Calculated properties

r²SCAN+rVV10 run on an SnS-type monolayer of SnSe, at -1% biaxial strain, uniform polarization reversal at fixed lattice, at the transition state (remark: not checked against measurements) finished: shortest Sn–Se bond length for 5-coordinate Sn = 2.68 Å, d_max(Sn–Se) for 5-coordinated Sn = 3.20 Å